Computed values

When CaWS4 (I41/a) is calculated with PBEsol, the atomic volume is 23.3 Å³/atom.
We ran PBEsol on ordered MoGe0.25Sn0.75 (P-43m) and found that its heat of formation is 1.63 eV/atom.